First-principles data

| formula | space group | theory | B0 [GPa] |
|---|---|---|---|
| Ga₃AsSbP | Cm | MACE-MPA-0+D3(BJ) (machine-learned potential) | 70 |
| Pb₅SSe₂Te₂ | R3m | MACE-MPA-0 (machine-learned potential) | 42 |
| IrNiGeSi | Pmm2 | DFT (PBEsol) | 202 |
| ZnCd₇S₂Se₂Te₄ | Pm | Stillinger-Weber (force field) | 51 |
| ordered Sn₀.₅Si₀.₅O₂ | P2 | SevenNet-0+D3(BJ) (machine-learned potential) | 24 |
| NaScAg₂P₂ | P6̄2m | PET-MAD-S 1.6 (machine-learned potential) | 69 |
| Ca₂ZnCoSi₄O₁₂ | C2 | rigid-ion Morse (force field) | 104 |
| antiperovskite Sc₃InN | - | DFT (r2SCAN) | 113 |